[r²SCAN+rVV10] monoclinic rubidium gallium fluoride (RbGa3F8) (P2/m, No. 10): V/N = 19 Å^3/atom